First-principles data

Formula  Symmetry  Method  Enthalpy of formation [eV/atom]
BaZn2O3  Cmc21  r²SCAN  -2.05